Within DFT-HSE06, tetragonal AsCa2LiO (P4/mmm) (constrained to the LiCa2PO lattice) is found to have a theoretical minimum direct energy gap of 0.980 eV. Within DFT-HSE06, Sr6STeSe4 (C2/m) (on the lattice of Ba6STeSe4) is found to have a theoretical minimum direct energy gap of 3.043 eV. rhombohedral S2TlY (R-3m) (constrained to the YTlSe2 lattice) was studied in DFT-HSE06, where its theoretical minimum direct energy gap equals 3.183 eV. monoclinic Ag2C3CuN3S3 (Cm) (biaxial ε_∥ = +1.2%, (001) plane) was studied in DFT-HSE06, where its theoretical minimum direct energy gap equals 3.518 eV, its E(ε) − E(0) equals 0.799 meV atom⁻¹ and its avg. in-plane stress (+ = tension) equals 0.484 GPa. Within DFT-r2SCAN, orthorhombic CdMgTe6Zn4 (Pmm2) is found to have a theoretical minimum direct energy gap of 1.704 eV. Within WC, hexagonal LiTe2V (P63/mmc) ((0001) plane strained biaxially by +2%, remaining dimensions unchanged) is found to have a theoretical minimum direct energy gap of 0.464 eV. orthorhombic CdH5KNa2 (Immm) (constrained to the KNa2MgH5 lattice) was studied in DFT-PBEsol, where its theoretical minimum direct energy gap equals 1.800 eV. Within HISS+SOC, Sn5S3Te2 (C2/m) (on the lattice of Pb5S3Te2) is found to have a theoretical minimum direct energy gap of 0.443 eV.